Within r²SCAN, Ca$_{2}$In$_{3}$Rh in P6$_{3}$/mmc is found to have a heat of formation of -0.58 eV per atom.
The (001) face of Ta$_{6}$TiW$_{5}$ in Immm (6.8 Å slab) was studied in HISS (remark: doubtful: it includes the strain energy of another functional's geometry), where its specific surface energy equals 3.44 J/m2.
Neutral Y on the Pt site (site 4 of 4) in AgPt$_{9}$Y$_{2}$ in P4/mmm (24-atom cell, chemical potentials of the pure elements) was studied in MS-B86bl (remark: doubtful: it includes the strain energy of another functional's geometry), where its formation energy equals -1.68 eV.
The (11$\bar{2}$0) face of rhombohedral BaCeO$_{3}$ (9.4 Å slab) was studied in GGA-PBEsol, where its IP equals 4.97 eV.
Within HISS, GeMn$_{2}$Ta in P4/mmm (remark: doubtful: the cells may be in different spin or electronic states, so their differences needn't come from the stated change) is found to have a N(E) within ~0.4 eV of E$_{F}$ of 0.282 states/eV per atom, a spin polarization near E$_{F}$ of -16.97 % and a maximum spin magnetic moment on a single atom of 1.626 μB.
A neutral Al vacancy (site 3 of 4) in Ga2Al4N5P in P3m1 (36-atom cell, from the pure elements) was studied in PET-OMat-S (machine-learned potential), where its formation energy equals 6.99 eV.
Within r²SCAN, the (100) face of Ruddlesden–Popper LaNaO$_{4}$Ti (3.7 Å slab) is found to have a specific surface energy of 0.82 J/m2.
Within PET-OMat-S (machine-learned potential), GaInN$_{3}$Sc in Cc is found to have a mean atomic volume of 14.1 Å³/atom.
Sb12Se2Te21 in R3 (middle pair) was studied in rVV10, where its unit-cell edge length a equals 11.71 Å, its c lattice constant equals 29.36 Å and its minimum distance between the two selenium atoms equals 5.311 Å.
Within HSE12s, a substitutional Ge impurity at the Si site (10-fold site) in Si$_{3}$Ti$_{5}$ in I4/mcm (sublattice concentration 1/12) is found to have a N(E) within ~0.4 eV of E$_{F}$ of 0.799 states/eV per atom.
Within rMS-RPBEl, a neutral Ti vacancy in Ti2WTa2C5 in R-3m (40-atom cell) is found to have a N(E) within ~0.4 eV of E$_{F}$ of 0.300 states/eV per atom.
A thin film exposing the (110) face of Ir$_{4}$Mg (t$_{film}$ ≈ 13 Å, surface ∥ parent {210}_cubic) was studied in GGA-PBEsol, where its work function φ equals 5.20 eV.
Within HSE, Ga$_{22}$Ge$_{3}$Li$_{2}$ in P1 (pair arrangement: intermediate) (remark: doubtful: it includes the strain energy of another functional's geometry) is found to have a pair interaction energy E$_{int}$ (negative values indicate attraction) of -0.911 eV.
Within PBEsol+DMFT, Co$_{3}$FeY$_{2}$ in P6$_{3}$/mmc is found to have a long-time d-shell moment in the paramagnet (maximum over sites) of 1.385 μB, a largest instantaneous d-shell magnetic moment of 2.183 μB and a quasiparticle mass enhancement factor m*/m$_{b}$ of 2.142.
A substitutional Ga impurity at the B site (site 2 of 2) in AlB$_{2}$P$_{3}$ in P6$_{3}$mc (sublattice concentration 1/16) was studied in BEEF-vdW, where its energy of substitution equals 0.41 eV.
Within GGA-PBEsol, the (110) face of AgIn$_{5}$Mg$_{4}$ in P4/mmm (9.1 Å slab) is found to have a calculated electronic band gap of 0.00 eV.